Calculated properties

## TaNb10 [C2/m], +0.5% biaxial strain in the (001) plane
r2SCAN meta-GGA results
longest Nb–neighbour distance in the first coordination sphere: 2.896 Å
lattice strain perpendicular to the (001) planes: -0.795 %